| crystal | symmetry | case | method | density of states within about 0.4 eV of the Fermi energy [states/eV per atom] |
|---|---|---|---|---|
| VW2CN2 | P3m1 | neutral O interstitial, 24-atom cell | rSCAN | 0.343 |